When MoF6* → MoF5* + F* on Mo(110) precovered with 3.6 CH3/nm² (lateral cell area: 1.12 nm²) is calculated with rev-vdW-DF2 (remark: the saddle is mainly another motion than the bond's breaking; further bonds break past the saddle), the d(Mo–F) at the transition state for the bond being cleaved is 3.58 Å, the ν_imag of the transition state (magnitude, slab frozen) is 25 cm⁻¹, the Bader charge on the adsorbate in the transition state (net) is -1.59 e and the ZPE correction to Ea,fwd is -0.01 eV.